Computed values

Task: estimate the HSE06 result for SrMgS<sub>2</sub>O<sub>8</sub> (P-3m1, trigonal).
Answer: calculated band gap E<sub>g</sub> 7.70 eV